Computed values

At the PBE level, GeSi₂O₆ in C222, orthorhombic shows a conduction-band effective mass of 0.54 mₑ.
At the LDA level, ordered SnS₀.₂Se₁.₈ in P3m1, trigonal (remark: doubtful: the gap is so narrow that the bands may be inverted) shows a conduction-band effective mass of 0.25 mₑ.